DFT-LDA run on cubic SnZnAc2 (Fm-3m) finished: frequency of the lowest Γ-point optical mode (negative values denote imaginary frequencies) = 83.51 1/cm
rev-vdW-DF2 run on orthorhombic InY2N3 (Immm) finished: calculated VBM–CBM gap = 1.25 eV
rev-vdW-DF2 run on calomel (HgCl), (100)-plane biaxial strain: -2% finished: E_strain = 2.565 meV per atom, average in-plane stress (σxx + σyy)/2 (tensile > 0) = -0.731 GPa
DFT (PBE) run on hexagonal AlTaHfC (P63mc) finished: density of states within about 0.4 eV of the Fermi energy = 0.303 states/eV per atom
PET-OMat-S (machine-learned potential) run on trigonal W4V3N7 (P3m1), -1.6% uniaxial deformation along [0001] finished: volume per atom = 9.6 Å^3/atom
MACE-MPA-0 (machine-learned potential) run on rhombohedral Cd2GeSiO6 (R3) finished: volume per atom = 11.3 Å^3/atom
DFT-LDA run on cubic Cu2MgO4 (Fd-3m) finished: density of states within about 0.4 eV of the Fermi energy = 0.979 states/eV per atom, maximum site-projected spin moment = 0.000 μB
DFT (PBE) run on orthorhombic MgCaF4 (Cmmm), +3.6% uniaxial deformation along [100] finished: d_max from Ca to its first coordination shell = 2.285 Å, mean strain normal to the load axis = -0.809 %
DFT (r2SCAN) run on GaTe, nanosheet, in the GaSe lattice finished: ionization energy = 4.66 eV
DFT (PBE) run on tetragonal Fe2EuPAs (I4mm), -2.4% uniaxial deformation along [100] finished: c-axis length = 10.92 Å, crystallographic density Dx = 7.631 g cm⁻³, avg. NN distance rNN = 2.394 Å, shortest bond length from Eu to its first coordination sphere = 3.131 Å, d_max from Eu to its first coordination shell = 3.898 Å, mean strain normal to the load axis = 1.135 %
PBE+U run on orthorhombic V2Ca2SrO7 (Cmcm) finished: volume per atom = 12.3 Å^3/atom
MACE-MPA-0 (machine-learned potential) run on Ti4C3N (Pm-3m), on the lattice of Hf4C3N finished: longitudinal wave speed cL in a polycrystal = 8.195 km/s, isotropic aggregate VS = 5.381 km/s, θD from the mean sound velocity = 761.7 K
DFT (PBEsol) run on monoclinic In4P3As (Cm), (010)-plane biaxial strain: -0.5% finished: E_strain = 0.520 meV per atom, average in-plane stress (σxx + σyy)/2 (tensile > 0) = -0.621 GPa
PET-OMAD-S (machine-learned potential) run on cubic Sn5ZrN8 (F-43m) finished: bulk modulus B = 179 GPa
DFT-LDA run on orthorhombic MnPdPtCo (Pmmm) (remark: not the ground state) finished: density of states within about 0.2 eV of the Fermi energy = 1.317 states/eV per atom, ⟨vF⟩ = 2.619 10⁵ m/s, spin polarisation in the vicinity of the Fermi level = -32.25 %, maximum site-projected spin moment = 3.399 μB
GW (G0W0@PBEsol) run on CuPt-ordered InAlP2 (R3m), at 2 GPa finished: calculated direct band gap = 2.496 eV; vs experiment: Al0.5In0.5P (alloy, F-43m): smallest direct gap = 2.61 eV (film, 6e+17 carriers per cm³, p-type cladding layer in laser structure, photoreflectance)